Calculated properties

[DFT-PBEsol] rhombohedral Co2Fe2Mn3(11-20) surface (R3m, rhombohedral), 3.6 Å thick film (remark: doubtful): surface energy σ = 3.10 J m⁻²
[DFT-PBEsol] orthorhombic HfSc4Y(110) surface (Amm2, orthorhombic), 8.3 Å thick film: surface energy σ = 1.48 J m⁻²
[r²SCAN+rVV10] tetragonal As2BaNiTi(100) surface (I-4m2, tetragonal), 6.0 Å thick film (remark: doubtful: it includes the strain energy of another functional's geometry): surface energy σ = 1.39 J m⁻²
[DFT (r2SCAN)] half-Heusler HfRuSb(110) surface, 17.7 Å thick film: surface energy σ = 1.55 J m⁻²
[PET-OMat-S (machine-learned potential)] CoPt2Cu4 (Immm), (010) surface, 7.2 Å film: surface energy σ = 1.72 J m⁻²
[DFT (LDA)] orthorhombic Ge2Se2SnTe(010) surface (Cmc21, orthorhombic), 9.1 Å thick film (remark: doubtful: it includes the strain energy of another functional's geometry): surface energy σ = 0.18 J m⁻²
[vdW-DF2] tetragonal MgRu2Sc3(110) surface (P4/mmm, tetragonal), 6.8 Å thick film (remark: doubtful: it includes the strain energy of another functional's geometry): surface energy σ = 1.45 J m⁻²
[DFT (r2SCAN)] orthorhombic ordered Cd0.2Zn0.8S(100) surface (Imm2, orthorhombic), 3.8 Å thick film: surface energy σ = 0.42 J m⁻²